At the r2SCAN meta-GGA level, Al substituting for Co at the B20 CoSi(001)/N-terminated TiN(111) coincidence interface (substituting for Co 0.8 Å from the interface plane, one solute atom per 1.15 nm², matched at 6:15 surface cells, rotated by 0°, TiN strained by 1.5% and -2.4%) (remark: not checked against measurements; an idealized interface, with no sites tried inside the TiN; r2SCAN probably overstates its magnetism; may not be fully relaxed; the host has moments that may be an artifact; the interface was relaxed in a higher electronic state) shows an E_seg vs. substitutional solute in bulk CoSi (E_seg < 0: segregation favored) of -2.03 eV.